Simulation summary

ScGaO3 (space group R3c), on the lattice of ScAlO3; DFT (PBE); mean nearest-neighbour distance 1.931 Å; mean bond length between the Ga site and its 6 nearest neighbours 1.978 Å